{"formula": "CrB-type YGe(101)", "xc": "r²SCAN", "specific surface energy [J m⁻²]": 1.0}